formula  space group  case  theory  mean NN distance [Å]  geometric slab thickness excluding atomic radii [Å]  shortest interatomic distance d_min [Å]
C40 NbSi₂  P6₄22, hexagonal  (0001) surface, 11.0 Å film  DFT-PBE  2.590  8.897  2.559
Si₅CGe₄  R3m, rhombohedral  (112̄0) surface, 5.6 Å film  DFT-PBEsol  2.260  4.803  1.595
rocksalt CeS  -  (1 1 0) surface, 4.0 Å film  DFT-PBE  2.751  2.222  2.751
delta-WN  -  (112̄0) surface, 7.2 Å film  DFT-PBE  2.139  5.595  2.100